Calculated properties

Within r²SCAN, an O atom (bonded to 2 Ga and 1 Zn; 3.22 Å from the defect) at an O vacancy (charge +2; the missing O was bonded to 3 Ga; nearest metals Ga at 1.7 Å, Ga at 1.9 Å, Zn at 3.1 Å, Zn at 3.3 Å and Ga at 3.4 Å) in non-crystalline In–Ga–Zn oxide with [In]:[Ga]:[Zn] = 1:3:2 (remark: not checked against measurements; a learned potential made the glass; includes a lasting rearrangement of the glass; without the cell's charged background, about 0.2 eV higher per unit of positive charge; with the core hole its sign may differ) is found to have an initial-state O 1s core-level binding energy shift relative to the O average in the defect-free film of -0.24 eV and an initial-state O 1s core-level binding energy shift relative to the same atom in the defect-free structure of -0.10 eV.
A substitutional boron impurity at the oxygen site (BO) in tetragonal barium titanium oxide (substitutional site 1b, coordination number 2 with Ti ligands, mean bond length at the site 2.05 Å) was studied in r²SCAN (remark: the perfect host is probably unstable at 0 K; this charge state isn't settled), where its on-site magnetic moment of B in the -2 charge state, integrated over the PAW sphere equals 0.25 μB.
Within r2SCAN+rVV10, a surface Si atom (bonded to 3 Si, and to Ru of the adsorbate; 0.2 Å below the adsorbate-free surface's top heavy atom) beside intact adsorbed RuCp2 on pristine p(2×2)-reconstructed Si(100) with buckled dimers (adsorption density 0.85 nm⁻²) (remark: partly dissociated, with a bond stretched by over 18%) is found to have a shortest Si-Si bond distance of 2.35 angstrom, a maximum bond distance r$_{max}$(Si–Si) of 2.37 angstrom and a substrate–adsorbate bond distance d(Si–Ru) of 2.40 angstrom.
D022 NbPd3 (I4/mmm) was studied in RPBE (remark: not checked against measurements), where its a-axis Drude plasma energy squared equals 21.8 eV² and its squared Drude plasma frequency (ħω_p)² along c equals 11.6 eV².
Within r2SCAN+rVV10, the reaction Si-O + HF → Si-F + H-O of one molecule with one Si-O bond in glassy MgSiO$_3$ (one typical bond, r(Si–O) = 1.7 Å, CN(attacked Si) = 4 O, CN(leaving O) = 2 Si + 1 Mg, θ at O = 110°, 111° relative to the bond) (remark: a learned potential made the glass; the search may have missed a lower form) is found to have a calculated Γ-point band gap of the product supercell of 4.18 eV.
Within ωB97M-V/SMD//B3LYP-D4, aqueous Si-O scission with H$_2$O$_2$ as the etching species (no O-O cleavage, Si(OH)$_2$F-OSiH$_3$ cluster for SiO$_2$) (3 extra explicit H2O, [etchant] = 1 M, associative pathway) (remark: this method missed its lab check; in ωB97M-V/SMD it lies below a neighboring minimum, so is no barrier from that side) is found to have a Gibbs energy of activation for TS1 measured from the separated reactants (Si-O formation and H transfer, 25 °C) of 48.7 kJ mol⁻¹.
Within r2SCAN+rVV10, the 180° domain wall on (11-20) in wurtzite Al0.583Mg0.208Hf0.208N (the armchair inversion boundary, one random arrangement of 240 sites) is found to have an avg. Al bond length, mid-domain of 1.913 angstrom, an avg. Mg bond length, mid-domain of 2.067 angstrom, an avg. Hf bond length, mid-domain of 2.048 angstrom, a l$_{av}$(Al), domain wall of 1.910 angstrom, a l$_{av}$(Mg), domain wall of 2.075 angstrom and a l$_{av}$(Hf), domain wall of 2.057 angstrom.
the decomposition CH$_2$NH$_2$* → CH$_2$NH* + H* over Al-terminated γ-TiAl(110) was studied in rev-vdW-DF2 (remark: not checked against measurements), where its reaction energy E$_{rxn}$, non-interacting separate adsorbates equals -0.41 eV.
An unsupported nanowire of diameter 0.85 nm with its axis along [100], made of cobalt disilicide (Fm$\bar{3}$m) (modeled as a periodic Co$_8$Si$_{16}$ cell of 24 atoms) was studied in RPBE on rescaled r2SCAN geometries (remark: not checked against measurements), where its energy ΔE above the bulk crystalline phase (T = 0 K) equals 0.670 eV per atom and its excess energy normalized by the nominal surface area at 0 K equals 1.77 J/m2.
gaseous ReOBr (name: bromooxorhenium) was studied in PBE0-D3(BJ)//ωB97X-D3(BJ), where its change in electronic energy from triplet to quintet equals 0.20 eV.
the gas-phase reaction Sn(NMe2)3(OH) → Sn(NMe2)2(OH) + NMe2 was studied in r2SCAN-D4//PBE0-D3(BJ) (remark: not checked against measurements), where its BDE_298 equals 179.9 kJ mol⁻¹.
the gas-phase reaction HfCl4 + cyclo[NHSiH2NHSiH2] → Hf(cyclo[NSiH2NHSiH2])Cl3 + HCl (second reactant: a molecular model of a silazane ring of two Si; surface modeled: silicon nitride) was studied in transition-state theory with Eckart tunneling on PBE0-D3(BJ)//ωB97X-D3(BJ) (remark: not checked against measurements; a structure keeps a stray imaginary mode), where its log₁₀[k$_∞$(100 °C)/(cm³ molec⁻¹ s⁻¹)] equals -20.0, its log₁₀[k$_∞$(200 °C)/(cm³ molec⁻¹ s⁻¹)] equals -18.8, its log₁₀[k$_∞$(300 °C)/(cm³ molec⁻¹ s⁻¹)] equals -18.1 and its log₁₀[k$_∞$(400 °C)/(cm³ molec⁻¹ s⁻¹)] equals -17.5.
The removal of one surface atom as SiF4(g) on F-substituted 4H-SiC(0001):OH (initially one OH per top-layer Si, 6.1 OH nm⁻² replaced) (in-plane supercell area: 0.98 nm2) was studied in r2SCAN+rVV10 (remark: not checked against measurements; an upper bound; on the hexagonally stacked one of this polytype's two terraces; the starting surface has a lower form), where its energy required for removal at the least strongly held site found, any ligands being taken from the surface equals 9.61 eV.
Within ωB97M-V//ωB97X-D3(BJ), the gas-phase ligand exchange SiCl4 + Al(C2H5)3 → SiCl3CH2CH3 + Al(C2H5)2Cl (remark: not checked against measurements) is found to have a reaction enthalpy ΔH$_r$ (298 K) of -115.6 kJ mol⁻¹, a ΔG of reaction at 100 °C and 1 bar of -122.0 kJ mol⁻¹, a ΔG of reaction at 200 °C and 1 bar of -123.9 kJ mol⁻¹, a ΔG of reaction at 300 °C and 1 bar of -125.7 kJ mol⁻¹ and a ΔG of reaction at 400 °C and 1 bar of -127.6 kJ mol⁻¹.
Within r²SCAN, a Zn atom (neighbours O at 1.88, 1.91, 1.98 and 2.06 Å; nearest metal In at 2.92 Å; 2.21 Å from the defect) at interstitial H (charge +1; as a hydroxyl; nearest metals Zn at 2.2 Å, In at 2.5 Å, In at 2.6 Å, Ga at 2.6 Å and In at 2.7 Å) in non-crystalline InGaZnO$_4$ (remark: such values missed their lab check; a learned potential made the glass) is found to have a C_Q(⁶⁷Zn) of -26.3 MHz and an asymmetry parameter of the nuclear quadrupole interaction of 0.65.
H⁻ formation from gas-phase CH$_2$SiH$_3$⁻ by neutral loss of SiH$_2$CH$_2$ (parent molecule: silylmethyl radical) was studied in ωB97M-V//ωB97X-D3(BJ) (remark: not checked against measurements), where its dissociation energy at 0 K equals 2.64 eV.
A gallium–phosphorus divacancy (VGa–VP) in zinc-blende gallium(III) phosphide (charge +2, spin 1, about Cs symmetry, nucleus: P with 3 Ga at 2.35 to 2.36 Å, 3.67 Å from the atom with the most spin, mean of 2 alike) was studied in HSE06 (remark: the isotropic part lacks core polarization), where its A$_{iso}$(³¹P) equals 252 MHz and its dipolar ³¹P hyperfine coupling T (A∥ = A$_{iso}$ + 2T) equals 69.8 MHz.
C migration (outward) at RuAl(100) (Al termination) (carbon at 1.4 atoms per nm², moving from its lowest energy minimum at depths of 2.15 to 4.3 Å to its lowest at depths up to 2.15 Å) was studied in BEEF-vdW + harmonic transition-state theory on rescaled rev-vdW-DF2 geometries and vibrations (remark: not checked against measurements), where its base-10 logarithm of the rate constant in s⁻¹ at 200 °C equals -8.6, its base-10 logarithm of the rate constant in s⁻¹ at 300 °C equals -4.8 and its base-10 logarithm of the rate constant in s⁻¹ at 400 °C equals -2.1.
Within PBEsol, SrPtGe$_3$ (I4mm) (crystal structure from r2SCAN) is found to have a specific Sharvin conductance, (001) plane of 0.361 ×10¹⁵ S/m², a specific Sharvin conductance, (100) plane of 0.447 ×10¹⁵ S/m², a specific Sharvin conductance, (110) plane of 0.443 ×10¹⁵ S/m², a specific Sharvin conductance, (101) plane of 0.442 ×10¹⁵ S/m² and a specific Sharvin conductance, (111) plane of 0.439 ×10¹⁵ S/m².
Within HSE06, a Si dangling bond (backed by three Si, a centre of the Pb family) with N in place of the Si near the interface of Si(001)/Si$_4$O$_5$N$_2$ system (in the silicon, 0.9 Å away from interface 1) (remark: one site in one model) is found to have a total spin magnetic moment (q = 0) of 0.00 μB, a shortest interatomic distance from the N atom to a bonded neighbour, Si, charge state 0 of 1.835 angstrom and an IAO charge of the N atom, charge state 0 of -0.98 e.
YB12 (Fm-3m) (r2SCAN structure) was studied in PBEsol, where its specific Sharvin conductance, (001) plane equals 0.357 ×10¹⁵ S/m², its specific Sharvin conductance, (110) plane equals 0.408 ×10¹⁵ S/m² and its specific Sharvin conductance, (111) plane equals 0.419 ×10¹⁵ S/m².
Within DD-r2SCAN, a substitutional silicon impurity at the nitrogen site (SiN) in 2H-aluminum nitride (global-minimum configuration found for each charge state) (remark: not checked against measurements) is found to have a lowest of the three principal elastic dipole components, charge -1, Fermi level pinned to the VBM (positive = lattice dilation) of 19.3 eV, an intermediate principal value of the elastic dipole tensor (positive = expansive) for charge state -1, Fermi level at the VBM of 31.7 eV and a maximum principal elastic dipole, charge -1, E$_F$ − E$_{VBM}$ = 0 (positive for expansion) of 31.7 eV.
the dissociative attachment of a free electron to SiFClBrI (gas phase, products SiFBrI⁻ and Cl) was studied in PBE0-D3(BJ)//ωB97X-D3(BJ) (remark: not checked against measurements), where its thermodynamic threshold (T = 0 K) equals 1.56 eV.
Within transition-state theory on ωB97M(2)//PBE0-D3(BJ), the gas-phase reaction TiCp(NMe2)3 + H2 → TiH(NMe2)3 + CpH (remark: not checked against measurements) is found to have a log10(k$_{obs}$/s⁻¹) under pseudo-first-order conditions, 100 Pa co-reactant, 200 °C of -19.0, a log10(k$_{obs}$/s⁻¹) under pseudo-first-order conditions, 100 Pa co-reactant, 300 °C of -15.0 and a log10(k$_{obs}$/s⁻¹) under pseudo-first-order conditions, 100 Pa co-reactant, 400 °C of -12.2.
Al(C2H5)2I adsorbed on Al/Sc-terminated Al3Sc(111) was studied in detailed balance with unit sticking on r2SCAN+rVV10//rev-vdW-DF2 (remark: the same calculation in rev-vdW-DF2 missed its lab check on binding energies; an adsorbate has partly split; some starts fell apart, so it may be short-lived), where its log10(k$_{des}$/s⁻¹) at 200 °C equals -3.5, its log10(k$_{des}$/s⁻¹) at 300 °C equals 0.2 and its log10(k$_{des}$/s⁻¹) at 400 °C equals 2.8.
gaseous NbF4 (name: niobium tetrafluoride) was studied in binary-encounter-Bethe (BEB) theory on Hartree-Fock orbitals with an ωB97M-V threshold (remark: not checked against measurements; Hartree-Fock's electronic state may differ from DFT's), where its electron-impact TICS at 70 eV equals 6.49 Å², its electron-impact TICS at 100 eV equals 7.12 Å², its electron-impact TICS at 200 eV equals 6.71 Å², its electron-impact TICS at 500 eV equals 4.52 Å² and its electron-impact TICS at 1000 eV equals 2.90 Å².
Within RPBE//rev-vdW-DF2, the decomposition of adsorbed Al(C$_2$H$_5$)$_3$ to adsorbed Al(C$_2$H$_5$)$_2$ and C$_2$H$_5$ over Al/Ni-terminated NiAl(110) with 22.4 preadsorbed nickel atoms per square nanometer (periodic surface cell of 0.94 square nanometres) (remark: the surface itself rearranges; the program warned about an electronic state; the layer rearranges into a lower form than its reference; no saddle was found on the path; a reactant or product has no intact minimum; further bonds break past the saddle) is found to have an apparent activation energy along the proposed path, relative to the reactant in the gas phase of -1.55 eV and a gas-referenced peak energy of the proposed pathway relative to that on the bare surface of -1.97 eV.
Chlorotrimethylsilane adsorbed on amorphous Si3N4 with 4.3 NH2 and 4.3 NH per nm² (1.16 nm² cell) was studied in rev-vdW-DF2//r2SCAN+rVV10 (remark: not checked against measurements; one patch of a glass that a learned potential made; the slab has a lower form), where its molecular adsorption energy, E(surface + molecule) − E(surface) − E(molecule) equals -0.52 eV.
an extra Ru atom in amorphous W2N (relaxed from the largest voids, mean over sites) was studied in r²SCAN (remark: a learned potential made the glass), where its QTAIM charge of Ru at the saddle point of the hop with the smallest migration barrier equals -0.06 e, its volume enclosed by the zero-flux surfaces around Ru at the lowest-barrier hop's saddle point equals 16.1 Å^3, its atomic magnetic moment of Ru at the saddle of the minimum-barrier hop equals 0.0 μB and its nearest-neighbour distance of Ru at the saddle point of the lowest-barrier hop equals 2.09 angstrom.
Within HSE06, interstitial H in zinc-blende InAs (F-43m) (with the pure elements as reservoirs) (remark: not checked against measurements) is found to have a formation energy with the Fermi level at midgap of 0.71 eV, a stable charge state q at midgap E$_F$ of 1 e and a defect formation energy of the +1 charge state for E$_F$ at the valence band edge of 0.49 eV.
Within r2SCAN+rVV10, tetragonal (P42/nmc) Hf$_{0.5}$Zr$_{0.5}$O$_2$ co-doped with Gd on 6.25% and Ga on 6.25% of the cation sites, with compensating vacancies on 3.12% of the O sites (cell and ions relaxed to zero stress, single Hf$_{14}$Zr$_{14}$Gd$_2$Ga$_2$O$_{62}$ SQS cell) is found to have an average Z*$_{Born}$(Gd) of 4.04 e, an average Z*$_{Born}$(Hf) of 5.22 e, an average Z*$_{Born}$(Zr) of 5.32 e, an average Z*$_{Born}$(Ga) of 3.25 e and an average Z*$_{Born}$(O) of -2.62 e.
EtSH adsorbed on Si0.5Ge0.5(100), with OH on each dimer's Si and H on its Ge, on alternate sides of the row (molecular adsorption, coverage 0.82 nm⁻²) was studied in r2SCAN+rVV10 (remark: one random arrangement of the alloy), where its shortest H···S hydrogen-bond distance (surface O-H donor) equals 2.24 angstrom and its maximum adsorption-induced S–C bond length change equals 0.010 angstrom.